First-principles data

Compound & Space group & Functional & Result \\
\hline
YScIr$_2$Ge$_4$ & Immm & r2SCAN & real dielectric function ε$_1$(633 nm) 9.5; imaginary relative permittivity (2nk) at 633 nm 15 \\
ZnGeSe$_2$ & P3m1 & r²SCAN+rVV10 shifted to the HSE06 gap & n$_o$(589 nm) 4.19; refractive index at 589 nm for light polarized along c 4.10 \\